[DFT (PBEsol)] barium metatantalate (BaTa2O6) (P-31m), (10-11)-oriented surface, 10.7 Å film: surface formation energy = 0.7 J/m²
[r2SCAN meta-GGA] RhSn4 (110) surface (Ccce), 11.1 Å film: WF = 4.3 eV
[r2SCAN+SOC] Sc4GaC2Bi (P-6m2): DOS within ~0.4 eV of EF = 0.328 states/eV per atom
[r2SCAN meta-GGA] CaYPt2 (P4/mmm), neutral Ca antisite on the Y site, 32-atom cell: avg. 1NN radial relaxation around the defect (+ outward, − inward) = 0.066 Å, largest displacement of a host atom = 0.067 Å
[HSE12s] Al7P3As4 (R3m), neutral As-site vacancy (site 4 of 4), 42-atom cell: computed HOMO-LUMO energy gap ΔEHL = 0.000 eV
[HISS] ZrIn2, (001)-cut slab, about 14 Å thick, with Al for the outermost In: computed band gap Eg = 0.0 eV
[DFT (PBEsol)] ScInZnSe3 (P21/m), (010) surface, 7.8 Å film: surface formation energy = 0.5 J/m²
[r2SCAN meta-GGA] Ra2SH2 (I4/mmm): cell length a = 4.205 Å, c-axis lattice parameter = 14.26 Å, volumetric mass density = 6.405 g/cm3, mean nearest-neighbor separation = 2.870 Å, mean bond length at the S site for 20-fold coordination = 3.897 Å